{"formula": "monoclinic PdTiSi2", "sg": "P21/m", "case": "(010) facet, 5.3 Å thick", "xc": "DFT-LDA", "density of states N(E) averaged over approximately EF ± 0.2 eV [states/eV per atom]": 0.653}
{"formula": "orthorhombic La4Se3O4", "sg": "Amm2", "case": "neutral Vac_{La} (site 1 of 3), 33-atom supercell, referenced to the pure elements", "xc": "DFT-LDA", "remark": "doubtful: it includes the strain energy of another functional's geometry", "ΔEf [eV]": 10.3}
{"formula": "monoclinic SnGe3Te4", "sg": "Cm", "case": "(010) facet, 10.6 Å thick", "xc": "PET-MAD-S 1.6 (machine-learned potential)", "surface formation energy [J/m^2]": 0.4}
{"formula": "rhombohedral Hf4C3N", "sg": "R-3m", "xc": "GGA-PBEsol", "density of states N(E) averaged over approximately EF ± 0.4 eV [states/eV per atom]": 0.142}
{"formula": "2H-SnS2", "xc": "DFT-LDA", "average electron effective mass [mₑ]": 0.35}
{"formula": "PbAl2", "sg": "P-3m1", "xc": "GGA-PBE", "unit-cell parameter a [Å]": 3.261, "cell length c [Å]": 7.467, "density [g/cc]": 6.306, "mean NN distance [Å]": 2.956, "mean bond length at the Pb site for 12-fold coordination [Å]": 3.274}
{"formula": "FeI2", "sg": "P-3m1", "case": "neutral Fe interstitial, 24-atom cell", "xc": "rev-vdW-DF2", "max. displacement of host atoms [Å]": 0.814}
{"formula": "tetragonal W2CaBaO8", "sg": "I-4", "xc": "r²SCAN", "polycrystalline shear wave velocity [km/s]": 2.143, "Debye temperature from elastic constants [K]": 290.1}
{"formula": "LaAuAl3", "sg": "I4mm", "xc": "SCAN", "density of states N(E) averaged over approximately EF ± 0.4 eV [states/eV per atom]": 0.269}
{"formula": "orthorhombic WP", "case": "(100) facet, 11.5 Å thick", "xc": "GGA-PBE", "electron work function [eV]": 4.9}
{"formula": "orthorhombic Ti2SiGeO8", "sg": "Immm", "xc": "GGA-PBEsol", "speed of sound (longitudinal, polycrystalline) [km/s]": 9.396, "polycrystalline shear wave velocity [km/s]": 5.302, "Debye temperature from elastic constants [K]": 829.0}
{"formula": "In4NPAs2", "sg": "Cm", "xc": "GGA-PBE", "minimum optical phonon frequency ω_min at the Γ point (imaginary modes negative) [cm-1]": 40.44}